HSE06 on r²SCAN geometries gives an H atom (neighbours Zn at 1.79 Å (which has 4 O), In at 2.43 Å (5 O); nearest O at 2.14 and 2.25 Å) with the most spin in its sphere at interstitial H (charge 0; as H on metal; nearest metals Zn at 1.8 Å, In at 2.4 Å, Zn at 2.5 Å, In at 2.9 Å and Ga at 3.2 Å) in low-density non-crystalline InGaZnO4 (mass density 5.53 g/cm³) (remark: a learned potential made the glass; this form is never the stable one in HSE06) a site-projected s spin magnetisation (PAW sphere) of 0.274 electrons.